Computed values

* tetragonal Y4Ge2N (I4/mmm): optB86b-vdW V/N 22 Å^3/atom
* Al4CS2O2 (Cmc21): LDA V/N 16 Å^3/atom